amorphous InGaZnO4 with 6.9 OH per nm², In atom (bonded to 3 Cl, and to 2 O of the surface) of intact adsorbed InCl3, coverage 0.86 per nm² by r2SCAN ΔSCF on r2SCAN+rVV10 geometries (remark: its lab check passed, but had no case like this; one small patch, and a learned potential made the glass; the surface is metastable, as it has a lower form; partly dissociated, with a bond stretched by over 18%; its calibration, in a metal, may not carry over; a bond of the surface opens) → binding energy E_b of the indium 3d5/2 level with respect to the vacuum level of the surface without adsorbates (calibrated to one measured line) 450.32 eV